Simulation summary

Calculations on an Au atom occupying a Cu lattice site (site 2 of 4) in Cu3Pd2 in P4/mmm, No. 123 (dopant: Au, 16.7%) with DFT-LDA yield an a of 2.927 Å, a lattice constant c of 15.01 Å, a doped-site bond distance d_avg, averaged over the 8 nearest neighbours of 2.759 Å and a change in average atomic volume of 4.575 %.